Calculated properties

| compound | case | functional | remark | E_bind(F) referenced to F interstitial 5.2 Å deep in a-SiO2, E_F = E_V of Si, positive for binding [eV] | F passivation (binding) energy vs. interstitial F at 5.2 Å depth in amorphous SiO2, E_F − E_V = E_g/2 in Si, positive if bound [eV] |
|---|---|---|---|---|---|
| an O vacancy with added F near the interface of SiO2 on Si(001) (model 3) | 1.8 Å into the amorphous SiO2 from interface 1 | r²SCAN | one site in one model; not checked against measurements | 2.10 | 1.34 |